## SrBr2 (strontium dibromide) (Pnma)
r2SCAN results
r2SCAN gap without the coupling: 5.20 eV

## C14H16MgN2O12 (P-1)
r2SCAN results
r2SCAN gap without the coupling: 2.82 eV

## HgS (mercury(II) sulfide) (Pmn21)
r2SCAN results
r2SCAN gap without the coupling: 0.84 eV
measured: HgS (cinnabar (alpha), P3121): band gap 2.1 eV (direct)

## K4(H3AsO4)(HSO4)2(SO4) (P-1)
r2SCAN results
r2SCAN gap without the coupling: 5.12 eV

## Na2S2O6·2H2O (Pnma)
r2SCAN results
r2SCAN gap without the coupling: 6.29 eV

## Na3Sc2InS6 (C2/m)
r2SCAN results
r2SCAN gap without the coupling: 2.11 eV

## Y2Se2S (C2/m)
r2SCAN results
r2SCAN gap without the coupling: 1.80 eV

## Ba2BeH6 (P-3m1)
r2SCAN results
r2SCAN gap without the coupling: 2.56 eV